First-principles data

a shorted capacitor of tetragonal (P4mm) PbZr0.5Ti0.5O3 (001) between Ni(001) electrodes, 16 cation planes thick, ending in (Zr,Ti)O2 below and PbO above, ordered alloy, fcc Ni strained to fit the film, single domain, polarized away from the top interface
functional: r2SCAN+rVV10
remark: not checked against measurements; an interface reacted; carriers spilled into the film in r2SCAN+rVV10, so barriers and fields reflect a pinned band edge, not the interface
E⊥ in the film (normal to the film plane, negative if opposing P): -4.1 MV/cm

short-circuited Mo(110)/Hf0.5Zr0.5O2(001)/Mo(110) capacitor with a polar Pca2_1 film, 8 cation planes thick, ordered alloy, bcc Mo strained to fit the film, abrupt single-domain model, polarization counted from cubic fluorite, with Nb in place of all the outermost cations and 1/2 O added for each outermost cation at its top interface, polarized toward the top interface
functional: LDA on r2SCAN+rVV10 geometries
remark: not checked against measurements
E⊥ in the film (normal to the film plane, negative if opposing P): 0.9 MV/cm